Compound	System	Functional	Shortest N-O distance [Å]	Shortest O-H distance [Å]
gaseous HNO3⁺	doublet, in loosely held pieces, cation of: nitric acid	ωB97X-D3(BJ)	1.110	0.976